First-principles data

At the LC-ωPBE-D3(BJ)/SMD//B3LYP-D4 with no outer waters level, Sr(H₂O)₉²⁺ + F⁻ = SrF(H₂O)₇⁺ + 2 H₂O (aqueous) (remark: the same calculation in ωB97M-V/SMD missed its lab check; the method's mean absolute error on like measurements is 8.8 log units) shows a log10 of the binding constant at 25 °C of 11.2.

According to scalar-relativistic CCSD(T), the scandium–lanthanum neutral-atom pair in isolation (lowest-lying state found, measured from the free-atom dissociation limit) (remark: not checked against measurements; less sure, as one determinant describes the pair poorly) has an interaction energy (1.3 Å apart) of 52.80 eV and an interaction energy (1.5 Å apart) of 24.21 eV.